First-principles data

We ran DFT-r2SCAN on the Mössbauer signal from 99Ru nuclei in AgRuSc4 (#123) and found that its Ru isomer shift δ (vs. Ru metal) is -0.04 mm/s, its Ru Mössbauer quadrupole coupling constant e²qQ is 0.44 mm/s, its EFG V_zz (Ru) is 5.69 ×10²¹ V/m² and its EFG asymmetry parameter η at the Ru site is 0.00.
When the Mössbauer signal from 99Ru nuclei in C12H11Cl3N3Ru (#2) is calculated with r2SCAN+rVV10, the Ru isomer shift δ (vs. Ru metal) is -0.40 mm/s, the Ru Mössbauer quadrupole coupling constant e²qQ is -1.87 mm/s, the EFG V_zz (Ru) is -24.2 ×10²¹ V/m² and the EFG asymmetry parameter η at the Ru site is 0.32.
When the Mössbauer signal from 99Ru nuclei in AlRuCrV (#216) is calculated with DFT-r2SCAN, the Ru isomer shift δ (vs. Ru metal) is -0.11 mm/s and the Ru Mössbauer quadrupole coupling constant e²qQ is 0.00 mm/s.
When the Mössbauer signal from 99Ru nuclei in SnRu2Y5 (#140) is calculated with DFT-r2SCAN, the Ru isomer shift δ (vs. Ru metal) is 0.21 mm/s, the Ru Mössbauer quadrupole coupling constant e²qQ is -0.51 mm/s, the EFG V_zz (Ru) is -6.53 ×10²¹ V/m² and the EFG asymmetry parameter η at the Ru site is 0.13.
When the Mössbauer signal from 99Ru nuclei in RuV2Nb3 (#65) is calculated with DFT-r2SCAN, the Ru isomer shift δ (vs. Ru metal) is 0.14 mm/s, the Ru Mössbauer quadrupole coupling constant e²qQ is 0.45 mm/s, the EFG V_zz (Ru) is 5.78 ×10²¹ V/m² and the EFG asymmetry parameter η at the Ru site is 0.04.
When the 99Ru Mössbauer spectrum of Y2NiRuAl (Imm2) is calculated with DFT-r2SCAN, the Ru isomer shift δ (vs. Ru metal) is 0.03 mm/s, the Ru Mössbauer quadrupole coupling constant e²qQ is -0.98 mm/s, the EFG V_zz (Ru) is -12.6 ×10²¹ V/m² and the EFG asymmetry parameter η at the Ru site is 0.59.
When the Mössbauer signal from 99Ru nuclei in OsRuCsO6 (#74) is calculated with DFT-r2SCAN, the Ru isomer shift δ (vs. Ru metal) is -0.05 mm/s, the Ru Mössbauer quadrupole coupling constant e²qQ is -0.32 mm/s, the EFG V_zz (Ru) is -4.17 ×10²¹ V/m² and the EFG asymmetry parameter η at the Ru site is 0.34.
We ran DFT-r2SCAN on the Mössbauer signal from 99Ru nuclei in TaRuSr2O6 (#12) and found that its Ru isomer shift δ (vs. Ru metal) is -0.56 mm/s, its Ru Mössbauer quadrupole coupling constant e²qQ is -0.68 mm/s, its EFG V_zz (Ru) is -8.78 ×10²¹ V/m² and its EFG asymmetry parameter η at the Ru site is 0.40.
When the Mössbauer signal from 99Ru nuclei in Zn2RuY2 (#12) is calculated with DFT-r2SCAN, the Ru isomer shift δ (vs. Ru metal) is -0.01 mm/s, the Ru Mössbauer quadrupole coupling constant e²qQ is -0.54 mm/s, the EFG V_zz (Ru) is -6.94 ×10²¹ V/m² and the EFG asymmetry parameter η at the Ru site is 0.26.
When the 99Ru Mössbauer spectrum of KYRuH6 (F-43m) is calculated with DFT-r2SCAN, the Ru isomer shift δ (vs. Ru metal) is -0.13 mm/s and the Ru Mössbauer quadrupole coupling constant e²qQ is 0.00 mm/s.
We ran DFT-r2SCAN on the 99Ru Mössbauer spectrum of BaSnRuO6 (P-31c) and found that its Ru isomer shift δ (vs. Ru metal) is 0.31 mm/s, its Ru Mössbauer quadrupole coupling constant e²qQ is -1.03 mm/s, its EFG V_zz (Ru) is -13.3 ×10²¹ V/m² and its EFG asymmetry parameter η at the Ru site is 0.09.
When the Mössbauer signal from 99Ru nuclei in RuCr4Nb5 (#123) is calculated with DFT-r2SCAN, the Ru isomer shift δ (vs. Ru metal) is 0.05 mm/s, the Ru Mössbauer quadrupole coupling constant e²qQ is -0.15 mm/s, the EFG V_zz (Ru) is -1.91 ×10²¹ V/m² and the EFG asymmetry parameter η at the Ru site is 0.00.
We ran DFT-r2SCAN on the 99Ru Mössbauer spectrum of RuRhZnSi (F-43m) and found that its Ru isomer shift δ (vs. Ru metal) is -0.56 mm/s and its Ru Mössbauer quadrupole coupling constant e²qQ is 0.00 mm/s.
We ran DFT-r2SCAN on the Mössbauer signal from 99Ru nuclei in RuNbB (#189) and found that its Ru isomer shift δ (vs. Ru metal) is -0.04 mm/s, its Ru Mössbauer quadrupole coupling constant e²qQ is 0.52 mm/s, its EFG V_zz (Ru) is 6.68 ×10²¹ V/m² and its EFG asymmetry parameter η at the Ru site is 0.55.
When the Mössbauer signal from 99Ru nuclei in Zn3Ru2La4 (#12) is calculated with DFT-r2SCAN, the Ru isomer shift δ (vs. Ru metal) is -0.16 mm/s, the Ru Mössbauer quadrupole coupling constant e²qQ is 1.29 mm/s, the EFG V_zz (Ru) is 16.7 ×10²¹ V/m² and the EFG asymmetry parameter η at the Ru site is 0.58.
When the Mössbauer signal from 99Ru nuclei in GaMoRu2 (#123) is calculated with DFT-r2SCAN, the Ru isomer shift δ (vs. Ru metal) is -0.26 mm/s, the Ru Mössbauer quadrupole coupling constant e²qQ is 0.14 mm/s, the EFG V_zz (Ru) is 1.81 ×10²¹ V/m² and the EFG asymmetry parameter η at the Ru site is 0.00.